Computed values

- LaBiIn₂O₆ (space group #31): PBEsol+D3 (remark: doubtful: it includes the strain energy of another functional's geometry) ΔH_mix relative to BiInO₃ (Pnma) and LaInO₃ (Pnma) -6.819 meV atom⁻¹